DFT results

Compound & Symmetry & Case & Functional & Remark & Result & lab value \\
\hline
Al3In & I4/mmm & (100) surface, 4.2 Å film & r2SCAN & - & vacuum work function 4.44 eV & - \\
FeCoB2 & Amm2 & (010) surface, 7.2 Å film & PBE & - & calculated bandgap 0.00 eV & - \\
tetragonal C1 Na4 Se2 Si1 Zn4 & I4mm & - & PW91 & - & conduction-band effective mass 0.89 m_e & - \\
trigonal S2 Se1 Zn3(11-20) slab & P3m1 & 5.8-Å-thick slab & PBEsol & - & electron affinity χ 3.72 eV & - \\
Sb2 Se2 Te1 & - & atomically thin sheet & PBE & - & calculated maximum gap around the Fermi energy 0.739 eV; calculated energy gap between occupied and unoccupied states 0.739 eV & - \\
rock-salt SrSe(110) slab & - & 6.6-Å-thick slab & HSE06@PBE & - & calculated bandgap 2.01 eV & bulk SrSe (NaCl structure, Fm-3m): band gap = 3.81 eV (2 K, indirect, X-Gamma) \\
monoclinic Bi2 Fe2 O12 Pb2 Ti1 Zr1 & C2 & - & PBEsol & not the ground state; doubtful: the cell and its end members may not have kept one structure & alloy formation enthalpy from the Imm2 parent compounds PbBiFeTiO₆ and PbBiFeZrO₆ -0.951 meV/atom & - \\
rosiaite-type SrSb₂O₆ & - & Oᵢ⁰, 27-atom supercell, referenced to the pure elements & MACE-MPA-0+D3(BJ) (machine-learned potential) & - & defect formation energy 1.51 eV & - \\
Rb4HCl3 & P4/mmm & (110) surface, 16.2 Å film & PBEsol & - & E_vac − E_VBM 3.91 eV & - \\
trigonal As2 Ga1 In1(11-20) slab & P3m1 & 6.2-Å-thick slab & PBEsol & - & E_surf 0.53 J m-2 & - \\
hexagonal Mo1 Nb1 S4 & P-6m2 & Oᵢ⁰, 24-atom host supercell & PBE+D3(BJ) & - & electronic density of states near the Fermi level (within about 0.4 eV) 0.217 states/eV per atom & - \\
hexagonal Cd1 Se3 Zn2(10-10) slab & P6₃mc & 7.1-Å-thick slab & r2SCAN & - & electron affinity χ 3.89 eV & - \\